Simulation summary

r²SCAN predicts that Na2IrO4(001) surface (space group #12) (5.2 Å film) has a mean distance to the closest neighbouring atom of 2.014 Å, a slab thickness d between the centres of the outermost atoms of 3.277 Å and a minimum interatomic distance of 1.825 Å.
PBEsol gives VCo4Al5(101) surface (space group #123) (5.5 Å film) a mean distance to the closest neighbouring atom of 2.377 Å, a slab thickness d between the centres of the outermost atoms of 5.044 Å and a minimum interatomic distance of 2.299 Å.
r2SCAN+D3(BJ) predicts that a two-dimensional structure of TaSn2S6 (space group #12) (1 layer) has a mean distance to the closest neighbouring atom of 2.501 Å, a distance between the outermost atomic planes of 3.002 Å, a unit-cell parameter a of 3.553 Å and a cell length b of 19.32 Å.
r²SCAN predicts that Rb2IrO2F4(110) surface (space group #12) (20.7 Å film) has a mean distance to the closest neighbouring atom of 2.117 Å, a slab thickness d between the centres of the outermost atoms of 18.89 Å and a minimum interatomic distance of 1.777 Å.
PBEsol gives Sc3RuCo2Sn3(10-10) surface (space group #189) (12.8 Å film) a mean distance to the closest neighbouring atom of 2.620 Å, a slab thickness d between the centres of the outermost atoms of 10.92 Å and a minimum interatomic distance of 2.569 Å.
r²SCAN gives AuGa(11-20) surface (space group #194) (9.6 Å film) a mean distance to the closest neighbouring atom of 2.615 Å, a slab thickness d between the centres of the outermost atoms of 7.591 Å and a minimum interatomic distance of 2.583 Å.
HSE06 predicts that LaAgSeTe(11-20) surface (space group #166) (11.8 Å film) has a mean distance to the closest neighbouring atom of 2.840 Å, a slab thickness d between the centres of the outermost atoms of 10.14 Å and a minimum interatomic distance of 2.768 Å.
r²SCAN gives Sc5ZrRh6(010) surface (space group #65) (20.2 Å film) a mean distance to the closest neighbouring atom of 2.747 Å, a slab thickness d between the centres of the outermost atoms of 18.38 Å and a minimum interatomic distance of 2.613 Å.
HSE06 gives the (001) surface of Pb2HgS3 (space group C2/m) (12.0 Å film) a mean distance to the closest neighbouring atom of 2.548 Å, a slab thickness d between the centres of the outermost atoms of 10.90 Å and a minimum interatomic distance of 2.406 Å.
r²SCAN predicts that the (001) surface of IrAsTe (space group P21/c) (12.4 Å film) has a mean distance to the closest neighbouring atom of 2.478 Å, a slab thickness d between the centres of the outermost atoms of 10.55 Å and a minimum interatomic distance of 2.361 Å.
r²SCAN gives NbCo2B2(010) surface (space group #36) (4.7 Å film) a mean distance to the closest neighbouring atom of 1.992 Å, a slab thickness d between the centres of the outermost atoms of 3.133 Å and a minimum interatomic distance of 1.809 Å.
r²SCAN gives Zr2Ti2VN5(110) surface (space group #107) (6.5 Å film) a mean distance to the closest neighbouring atom of 2.077 Å, a slab thickness d between the centres of the outermost atoms of 4.643 Å and a minimum interatomic distance of 1.883 Å.
PBEsol predicts that Cu3Au-type Ni3In(311) surface (6.7 Å film) has a mean distance to the closest neighbouring atom of 2.425 Å, a slab thickness d between the centres of the outermost atoms of 5.601 Å and a minimum interatomic distance of 2.325 Å.
r²SCAN gives the (010) surface of InAlTe3 (space group P21/c) (4.1 Å film) a mean distance to the closest neighbouring atom of 2.578 Å, a slab thickness d between the centres of the outermost atoms of 3.123 Å and a minimum interatomic distance of 2.539 Å.
r²SCAN predicts that NaBa2RuO6(110) surface (space group #225) (5.8 Å film) has a mean distance to the closest neighbouring atom of 2.069 Å, a slab thickness d between the centres of the outermost atoms of 5.029 Å and a minimum interatomic distance of 1.765 Å.
r²SCAN predicts that Ba4LaO5(100) surface (space group #79) (12.8 Å film) has a mean distance to the closest neighbouring atom of 2.459 Å, a slab thickness d between the centres of the outermost atoms of 12.44 Å and a minimum interatomic distance of 2.268 Å.